Simulation summary

Crystal	System	Functional	Remark	Thermochemical threshold energy at 0 K [eV]
electron-impact ion-pair formation from gas-phase Mo(C4H6)(CO)3 producing Mo(C4H6)(CO)2⁻ and CO⁺	ligand: butadiene	ωB97M-V//ωB97X-D3(BJ)	not checked against measurements	14.61
gas-phase DEA reaction e⁻ + PbF → Pb⁻ + F	-	CCSD(T)//ωB97X-D3(BJ)	not checked against measurements	3.58
the gas-phase ion-pair formation e⁻ + Hf(NHMe)4 → Hf(NHMe)3⁺ + NHMe⁻ + e⁻	-	r2SCAN-D4//ωB97X-D3(BJ)	not checked against measurements	9.22
the gas-phase dissociative electron attachment e⁻ + SnF2(OH) → SnF(OH)⁻ + F	-	ωB97M-V//ωB97X-D3(BJ)	not checked against measurements	1.93
the gas-phase dissociative ionization e⁻ + AlH2(PH3) → AlH2 + PH3⁺ + 2 e⁻	-	r2SCAN-D4//ωB97X-D3(BJ)	not checked against measurements	10.37
the gas-phase dissociative ionization e⁻ + ZnCl(OtBu) → Zn(OtBu) + Cl⁺ + 2 e⁻	-	PBE0-D3(BJ)//ωB97X-D3(BJ)	not checked against measurements	17.41
gas-phase dissociative ionization e⁻ + Hf(iPr)(OMe)3 → Hf(OMe)3 + iPr⁺ + 2 e⁻	-	r2SCAN-D4//ωB97X-D3(BJ)	not checked against measurements	10.11
electron-impact dissociative attachment of SF4Br gas forming SF3Br and F⁻	-	CCSD(T)//ωB97X-D3(BJ)	not checked against measurements; a species has a lower, rearranged form; the neutral has a lower form	-1.93
electron-induced cleavage of a free GaCl(OH2) molecule into neutral GaCl, the H2O⁺ fragment ion and 2 outgoing electrons	-	B2GP-PLYP-D3(BJ)//ωB97X-D3(BJ)	not checked against measurements	12.76
the gas-phase ion-pair formation e⁻ + RhCp(CNMe) → RhCp⁺ + CNMe⁻ (as loosely held pieces) + e⁻	CNMe: methyl isocyanide	ωB97M-V//ωB97X-D3(BJ)	not checked against measurements; a ground state's spin is unsure	8.47
gas-phase HfCl3⁺ production via e⁻ + Hf(SiH3)Cl3 → HfCl3⁺ + SiH3 + 2e⁻	-	ωB97M-V//ωB97X-D3(BJ)	not checked against measurements	10.45
dissociative ionization of gas-phase MoBr2 by electron impact to give MoBr⁺ + Br + 2e⁻	-	PBE0-D3(BJ)//ωB97X-D3(BJ)	not checked against measurements	11.37